Calculated properties

Crystal  System  Functional  Remark  two-body interaction energy at 1.8 Å separation [eV]  two-body interaction energy at 2 Å separation [eV]  two-body interaction energy at 2.2 Å separation [eV]  two-body interaction energy at 2.4 Å separation [eV]  two-body interaction energy at 2.6 Å separation [eV]  two-body interaction energy at 2.8 Å separation [eV]
isolated neutral Na–Cd diatomic system  lowest-lying state found, measured from the free-atom dissociation limit  scalar-relativistic r2SCAN  not checked against measurements  4.447  2.311  1.149  0.498  0.136  -0.058